DFT results

Compound; Space group; Functional; Energy above the convex hull of competing phases [meV per atom]; DOS at E_F [per eV per atom]
trigonal BIr3Ru; P3m1; DFT-r2SCAN; 62; 0.65
orthorhombic MoO2; Pbcn; DFT-r2SCAN; 52; 0.28